Calculated properties

Formula & Case & Functional & Remark & ¹⁷O C_Q [MHz] \\
\hline
amorphous mixed oxide of indium, gallium and zinc in the atomic proportions 2:1:3 & O atom (bonded to 2 In and 2 Zn; 3.81 Å from the defect) at interstitial H (charge -1; as a hydroxyl; nearest metals Zn at 2.4 Å, Ga at 2.4 Å, In at 2.6 Å, In at 2.8 Å and Zn at 3.0 Å) & LAK on r2SCAN geometries & such values missed their lab check; a learned potential made the glass; metals trap two of the electrons, and in HSE06 such forms are almost never as stable as charge +1 & -1.89 \\